Calculated properties

Q: What does r2SCAN+D4 give for HgAgBr3(20-1) surface (#11) (remark: perhaps lowered by a distortion)?
A: The surface energy per unit area is 0.21 J m⁻².

Q: What does r2SCAN+rVV10 give for Mg2SeS (#115)?
A: The calculated band gap is 3.43 eV.